First-principles data

r2SCAN + T-matrix and Boltzmann transport run on ZnInGaO4 (space group R3m, #160), chromium dopant on an indium site (Cr_In), ordered model, neutral, 3 unpaired electrons, 1e20 defects/cm³ (remark: this method missed its lab check; leaves out scattering by the defect's spin or reorientation; the real, disordered material conducts heat much less well) finished: average phonon-defect scattering rate at 0.5 THz due to force-constant changes only = 0.0023 ns⁻¹, average phonon-defect scattering rate at 1 THz due to force-constant changes only = 0.036 ns⁻¹, average phonon-defect scattering rate at 1.5 THz due to force-constant changes only = 0.19 ns⁻¹, average phonon-defect scattering rate at 3 THz due to force-constant changes only = 21 ns⁻¹